{"formula": "a-InGaZnO4 (cooling rate 3 K/ps)", "case": "O atom (neighbours Ga at 1.86 Å (which has 5 O), Zn at 1.88 Å (5 O), In at 2.10 Å (6 O), Zn at 2.15 Å (5 O)), defect-free, quenched sample 3, 1 eV broadening, energy scale calibrated to ZnO's measured peak", "xc": "r2SCAN with half a core hole", "remark": "not checked against measurements; a learned potential made the glass", "maximum cross-section σ_max of the 1st of 3 O K-edge absorption peaks [Mb]": 0.80, "X-ray absorption cross-section σ at the 2nd of 3 O K-edge peaks [Mb]": 0.90, "O K-edge absorption cross section at the 3rd of 3 peaks [Mb]": 1.20}